{"formula": "OH-terminated amorphous HfO₂ (6.7 OH nm⁻²)", "case": "surface Hf atom (bonded to 6 O, and to I of the adsorbate; 3.3 Å below the adsorbate-free surface's top heavy atom) beside intact adsorbed EtI, surface concentration Γ = 0.84 nm⁻²", "xc": "r²SCAN+rVV10", "remark": "one small patch, and a learned potential made the glass", "smallest bond length d(Hf–O) [Å]": 1.97, "largest bond length d(Hf–O) [Å]": 2.26, "Hf–I bond length to the adsorbate [Å]": 3.52}